Simulation summary

Formula; Symmetry; Functional; Density of electronic states g(E) within roughly 0.2 eV on either side of the Fermi level [states/eV per atom]
Sc2RuIn; P4/mmm, No. 123; mBEEF; 0.346